Computed values

the reaction CH3CH2CH2C* → CH3CH2CHC* + H* on Ru(0001) by harmonic transition-state theory on optB88-vdW//rev-vdW-DF2 (remark: the same calculation in rev-vdW-DF2 missed its lab check on barriers) → log10 of the forward rate constant in s⁻¹ (200 °C) 9.6, log10 of the forward rate constant in s⁻¹ (300 °C) 10.2, log10 of the forward rate constant in s⁻¹ (400 °C) 10.6, log10 of the backward rate constant in s⁻¹ (300 °C, per site at unit coverages) 7.8
SiH3SiH2SiH2(ads) → SiH3SiH2(ads) + SiH2(ads) on IrSi(011) with Si termination, axes b < a < c by harmonic transition-state theory on optB88-vdW//rev-vdW-DF2 (remark: the same calculation in rev-vdW-DF2 missed its lab check on barriers; an adsorbate has partly split; a lower path, on which other bonds change too, may exist) → log10 of the forward rate constant in s⁻¹ (200 °C) 6.5, log10 of the forward rate constant in s⁻¹ (300 °C) 7.7, log10 of the forward rate constant in s⁻¹ (400 °C) 8.6, log10 of the backward rate constant in s⁻¹ (300 °C, per site at unit coverages) -0.7
SiCl2F2_ads → SiCl2F_ads + F_ads on silicon-terminated NbSi2(10-12) by harmonic transition-state theory on rev-vdW-DF2 (remark: this method missed its lab check on barriers) → log10 of the forward rate constant in s⁻¹ (200 °C) 2.9, log10 of the forward rate constant in s⁻¹ (300 °C) 4.5, log10 of the forward rate constant in s⁻¹ (400 °C) 5.6, log10 of the backward rate constant in s⁻¹ (300 °C, per site at unit coverages) 0.6, log10 of the reaction probability per collision from the gas (300 °C) -9.1
reaction Co(CH3CH(CH3)NC(CH2)NCH(CH3)CH3)(iPr-amd)* → Co(iPr-amd)* + CH3CH(CH3)NC(CH2)NCH(CH3)CH3* on Si-terminated CoSi2(111), iPr-amd: N,N'-diisopropylacetamidinate by harmonic transition-state theory on rev-vdW-DF2 (remark: this method missed its lab check on barriers) → log10 of the forward rate constant in s⁻¹ (200 °C) 6.5, log10 of the forward rate constant in s⁻¹ (300 °C) 7.7, log10 of the forward rate constant in s⁻¹ (400 °C) 8.5, log10 of the backward rate constant in s⁻¹ (300 °C, per site at unit coverages) -8.4
*BHF2 → *BHF + *F over Mo(321) by harmonic transition-state theory on RPBE//rev-vdW-DF2 → log10 of the forward rate constant in s⁻¹ (200 °C) 12.3, log10 of the forward rate constant in s⁻¹ (300 °C) 12.4, log10 of the forward rate constant in s⁻¹ (400 °C) 12.5, log10 of the backward rate constant in s⁻¹ (300 °C, per site at unit coverages) 3.2, log10 of the reaction probability per collision from the gas (300 °C) -0.2
on Rh(111), the step Rh(cyclo-CCHCHCHCH)(a) → Rh(a) + cyclo-CCHCHCHCH(a) by harmonic transition-state theory on r2SCAN+rVV10//rev-vdW-DF2 (remark: the same calculation in rev-vdW-DF2 missed its lab check on barriers; the slab's lower magnetic state isn't used) → log10 of the forward rate constant in s⁻¹ (200 °C) 2.2, log10 of the forward rate constant in s⁻¹ (300 °C) 4.0, log10 of the forward rate constant in s⁻¹ (400 °C) 5.3, log10 of the backward rate constant in s⁻¹ (300 °C, per site at unit coverages) 11.4
the reaction CH3CHCH* → CH2CHCH* + H* on Si-terminated C54-TiSi2(111) by harmonic transition-state theory on r2SCAN+rVV10//rev-vdW-DF2 (remark: the same calculation in rev-vdW-DF2 missed its lab check on barriers) → log10 of the forward rate constant in s⁻¹ (200 °C) -0.4, log10 of the forward rate constant in s⁻¹ (300 °C) 1.8, log10 of the forward rate constant in s⁻¹ (400 °C) 3.5, log10 of the backward rate constant in s⁻¹ (300 °C, per site at unit coverages) 3.0
the reaction CH3OH* → CH3* + OH* on Al/Sc-terminated Al3Sc(111) by harmonic transition-state theory on rev-vdW-DF2 (remark: this method missed its lab check on barriers) → log10 of the forward rate constant in s⁻¹ (200 °C) 2.4, log10 of the forward rate constant in s⁻¹ (300 °C) 4.3, log10 of the forward rate constant in s⁻¹ (400 °C) 5.6, log10 of the backward rate constant in s⁻¹ (300 °C, per site at unit coverages) -8.7, log10 of the reaction probability per collision from the gas (300 °C) -4.0
elementary step TaH* + H* → Ta* + H2* on TaSi2(10-12) with Si termination by harmonic transition-state theory on optB88-vdW//rev-vdW-DF2 (remark: the same calculation in rev-vdW-DF2 missed its lab check on barriers; the surface itself rearranges) → log10 of the forward rate constant in s⁻¹ (200 °C, per site at unit coverages) 0.2, log10 of the forward rate constant in s⁻¹ (300 °C, per site at unit coverages) 2.5, log10 of the forward rate constant in s⁻¹ (400 °C, per site at unit coverages) 4.0
*AlH(CH3)2 + *RhCl(PF3)2 → *AlH(CH3)2Cl + *Rh(PF3)2 on the mixed Al/Rh-terminated RhAl(110) surface by harmonic transition-state theory on rev-vdW-DF2 (remark: this method missed its lab check on barriers; a bond is so stretched that an adsorbate may be little more than its pieces; the barrier may be far too high, as the path may not begin at the reactant's lowest pose; only an estimate, as no saddle converged) → log10 of the forward rate constant in s⁻¹ (200 °C, per site at unit coverages) -4.9, log10 of the forward rate constant in s⁻¹ (300 °C, per site at unit coverages) -2.1, log10 of the forward rate constant in s⁻¹ (400 °C, per site at unit coverages) -0.1, log10 of the backward rate constant in s⁻¹ (300 °C, per site at unit coverages) -8.7
CH3C(CH)OH(ads) → CH3C(CH)O(ads) + H(ads) on Si-terminated RhSi(011) (MnP type, axes b < a < c) by harmonic transition-state theory on optB88-vdW//rev-vdW-DF2 (remark: the same calculation in rev-vdW-DF2 missed its lab check on barriers) → log10 of the forward rate constant in s⁻¹ (200 °C) 7.6, log10 of the forward rate constant in s⁻¹ (300 °C) 8.4, log10 of the forward rate constant in s⁻¹ (400 °C) 8.9, log10 of the backward rate constant in s⁻¹ (300 °C, per site at unit coverages) 1.0
the reaction CHCHC* → CHC* + CH* on Si-terminated PtSi(011) (axes b < a < c) by harmonic transition-state theory on RPBE//rev-vdW-DF2 → log10 of the forward rate constant in s⁻¹ (200 °C) -6.0, log10 of the forward rate constant in s⁻¹ (300 °C) -2.5, log10 of the forward rate constant in s⁻¹ (400 °C) 0.1
elementary step HI(ads) + Cl(ads) → HCl(ads) + I(ads) on Co(0001) by harmonic transition-state theory on optB88-vdW//rev-vdW-DF2 (remark: the same calculation in rev-vdW-DF2 missed its lab check on barriers) → log10 of the forward rate constant in s⁻¹ (200 °C, per site at unit coverages) 12.3, log10 of the forward rate constant in s⁻¹ (300 °C, per site at unit coverages) 12.3, log10 of the forward rate constant in s⁻¹ (400 °C, per site at unit coverages) 12.3, log10 of the backward rate constant in s⁻¹ (300 °C, per site at unit coverages) 8.7
dissociation of adsorbed NH2 into adsorbed NH and H on the Al/Ni-terminated NiAl(110) surface by harmonic transition-state theory on rev-vdW-DF2 (remark: this method missed its lab check on barriers) → log10 of the forward rate constant in s⁻¹ (200 °C) 4.6, log10 of the forward rate constant in s⁻¹ (300 °C) 6.1, log10 of the forward rate constant in s⁻¹ (400 °C) 7.1, log10 of the backward rate constant in s⁻¹ (300 °C, per site at unit coverages) 3.6
elementary step hfac* → CF3C(O)CC(CF3)O* + H* over Ir(111), hfac: hexafluoroacetylacetonate by harmonic transition-state theory on rev-vdW-DF2 (remark: this method missed its lab check on barriers) → log10 of the forward rate constant in s⁻¹ (200 °C) 7.6, log10 of the forward rate constant in s⁻¹ (300 °C) 8.6, log10 of the forward rate constant in s⁻¹ (400 °C) 9.4, log10 of the backward rate constant in s⁻¹ (300 °C, per site at unit coverages) 6.3
reaction Mo((CH3)3CNH2)N* → MoN* + (CH3)3CNH2* on Mo/N-terminated β-Mo2N(001) by harmonic transition-state theory on optB88-vdW//rev-vdW-DF2 (remark: the same calculation in rev-vdW-DF2 missed its lab check on barriers; the saddle has no imaginary mode on a rigid slab; an earlier saddle may be higher; the saddle is mainly another motion than the bond's breaking) → log10 of the forward rate constant in s⁻¹ (200 °C) 7.7, log10 of the forward rate constant in s⁻¹ (300 °C) 8.4, log10 of the forward rate constant in s⁻¹ (400 °C) 8.9, log10 of the backward rate constant in s⁻¹ (300 °C, per site at unit coverages) 10.3
Si3H8* → SiH3SiH2* + SiH3* on Co/Si-terminated CoSi(100) by harmonic transition-state theory on rev-vdW-DF2 (remark: this method missed its lab check on barriers; an adsorbate has partly split; it probably has a faster way to split) → log10 of the forward rate constant in s⁻¹ (200 °C) 8.6, log10 of the forward rate constant in s⁻¹ (300 °C) 9.3, log10 of the forward rate constant in s⁻¹ (400 °C) 9.8
surface reaction HI* + O* → OH* + I* on the Si-terminated tetragonal MoSi2(112) surface by harmonic transition-state theory on optB88-vdW//rev-vdW-DF2 (remark: the same calculation in rev-vdW-DF2 missed its lab check on barriers; the surface itself rearranges) → log10 of the forward rate constant in s⁻¹ (200 °C, per site at unit coverages) 11.9, log10 of the forward rate constant in s⁻¹ (300 °C, per site at unit coverages) 11.8, log10 of the forward rate constant in s⁻¹ (400 °C, per site at unit coverages) 11.8, log10 of the backward rate constant in s⁻¹ (300 °C, per site at unit coverages) -1.6
the reaction NH3* + I* → NH2* + HI* on Cu(111) by harmonic transition-state theory on optB88-vdW//rev-vdW-DF2 (remark: the same calculation in rev-vdW-DF2 missed its lab check on barriers; only an estimate, as no saddle converged) → log10 of the forward rate constant in s⁻¹ (200 °C, per site at unit coverages) -8.4, log10 of the forward rate constant in s⁻¹ (300 °C, per site at unit coverages) -4.7, log10 of the forward rate constant in s⁻¹ (400 °C, per site at unit coverages) -2.1, log10 of the backward rate constant in s⁻¹ (300 °C, per site at unit coverages) 12.4
reaction H2O* + O* → 2 OH* on Ru/Si-terminated CsCl-type RuSi(110) by harmonic transition-state theory on rev-vdW-DF2 (remark: this method missed its lab check on barriers) → log10 of the forward rate constant in s⁻¹ (200 °C, per site at unit coverages) 9.2, log10 of the forward rate constant in s⁻¹ (300 °C, per site at unit coverages) 9.5, log10 of the forward rate constant in s⁻¹ (400 °C, per site at unit coverages) 9.8, log10 of the backward rate constant in s⁻¹ (300 °C, per site at unit coverages) 8.1
dissociation step *AlH(CH3)I → *AlHI + *CH3 on the Al-terminated (001) facet of theta-phase CuAl2 by harmonic transition-state theory on r2SCAN+rVV10//rev-vdW-DF2 (remark: the same calculation in rev-vdW-DF2 missed its lab check on barriers) → log10 of the forward rate constant in s⁻¹ (200 °C) 6.2, log10 of the forward rate constant in s⁻¹ (300 °C) 7.2, log10 of the forward rate constant in s⁻¹ (400 °C) 7.8, log10 of the backward rate constant in s⁻¹ (300 °C, per site at unit coverages) 10.2, log10 of the reaction probability per collision from the gas (300 °C) 0.0
decomposition of adsorbed W(C2H5)F3 to adsorbed WF3 and adsorbed C2H5 on the W(110) surface by harmonic transition-state theory on RPBE//rev-vdW-DF2 → log10 of the forward rate constant in s⁻¹ (200 °C) 6.9, log10 of the forward rate constant in s⁻¹ (300 °C) 8.0, log10 of the forward rate constant in s⁻¹ (400 °C) 8.8, log10 of the backward rate constant in s⁻¹ (300 °C, per site at unit coverages) 4.2
surface step Ir(CH2CHCH2)(ads) → Ir(ads) + CH2CHCH2(ads) on IrAl(110) with mixed Al/Ir termination by harmonic transition-state theory on optB88-vdW//rev-vdW-DF2 (remark: the same calculation in rev-vdW-DF2 missed its lab check on barriers; DFT didn't follow the whole path) → log10 of the forward rate constant in s⁻¹ (200 °C) -2.7, log10 of the forward rate constant in s⁻¹ (300 °C) 0.0, log10 of the forward rate constant in s⁻¹ (400 °C) 1.9, log10 of the backward rate constant in s⁻¹ (300 °C, per site at unit coverages) 5.5
elementary step Ta(CH3CH(CH2)CH3)I4* → Ta(CH3C(CH2)CH3)I4* + H* over Al3Ta(110) with Al termination by harmonic transition-state theory on rev-vdW-DF2 (remark: this method missed its lab check on barriers) → log10 of the forward rate constant in s⁻¹ (200 °C) 2.1, log10 of the forward rate constant in s⁻¹ (300 °C) 4.1, log10 of the forward rate constant in s⁻¹ (400 °C) 5.5, log10 of the backward rate constant in s⁻¹ (300 °C, per site at unit coverages) 9.7
surface reaction Al(C2H5)3(a) → Al(C2H5)2(a) + C2H5(a) on Al-terminated RuAl(100) with O preadsorbed at 15.8 atoms nm⁻², slab cell with a surface area of 1.07 nm² by harmonic transition-state theory on r2SCAN+rVV10//rev-vdW-DF2 (remark: the same calculation in rev-vdW-DF2 missed its lab check on clean surfaces' barriers; the surface itself rearranges; an adsorbed state may be short-lived; it may split as it lands; may include a further rebuilding of the surface; may be too fast, as any rise to the separated fragments isn't counted) → log10 of the forward rate constant in s⁻¹ (200 °C) 10.7, log10 of the forward rate constant in s⁻¹ (300 °C) 11.0, log10 of the forward rate constant in s⁻¹ (400 °C) 11.2